DFT results

Mo$_2$W$_2$TlNa$_2$O$_{12}$ (P4$_2$/nnm), substrate: Si(001) by r²SCAN => lattice mismatch strain with Si(001) at the best simple match 0.8 %, lattice mismatch strain on Si(001) (best symmetry-preserving match) 0.8 %, lattice mismatch strain with Si(001) for the best simple match that retains symmetry 0.8 %, area of the smallest cell lattice-matched to silicon (001) to within 2% 59 Å²